Computed values

We ran PBEsol on HSE06 geometries on N on C's site next to a vacancy of C in C in Fd-3m (charge 0, spin 1/2, about Cs symmetry, nucleus: C with 3 C at 1.49 to 1.51 Å, 2.68 Å from the atom with the most spin) (remark: may be spin-contaminated) and found that its isotropic ¹³C hyperfine coupling a is -80.0 MHz, its axial ¹³C hyperfine coupling b (A∥ = a + 2b) is -27.0 MHz and its net spin on the atom (in its Voronoi cell) is -0.253 electrons.
We ran DD-PBE0 on HSE06 geometries on a fluorine–scandium defect pair (FC–ScSi) in 4H-SiC (4H polytype, charge -1, spin 1/2, on the hexagonal site of Si and the quasi-cubic site of C, about Cs symmetry, nucleus: C with 4 Si at 1.88 to 1.89 Å, 6.36 Å from the atom with the most spin, mean of 2 alike) and found that its isotropic ¹³C hyperfine coupling a is 13.2 MHz, its axial ¹³C hyperfine coupling b (A∥ = a + 2b) is 0.88 MHz and its net spin on the atom (in its Voronoi cell) is 0.011 electrons.